DFT results

crystal	symmetry	functional	formation energy [eV/atom]
ZnAlSbSe	R3m	HSE06	-0.56
orthorhombic CaRhIr	Imma	r²SCAN+rVV10	-0.46
Cd12Si23C23	P3m1	PBEsol	-0.18
orthorhombic Ra5Ba	Cmmm	r2SCAN	0.00